harmonic transition-state theory on RPBE//rev-vdW-DF2 gives the reaction Mo(NH)F6* → MoF6* + NH* on Mo/N-terminated β-Mo2N(001) a log10(kf/s⁻¹) at 200 °C of 1.6, a log10(kf/s⁻¹) at 300 °C of 3.4, a log10(kf/s⁻¹) at 400 °C of 4.6 and a log10 of the site-normalized backward rate constant in s⁻¹ at unit coverages, 300 °C of -4.5.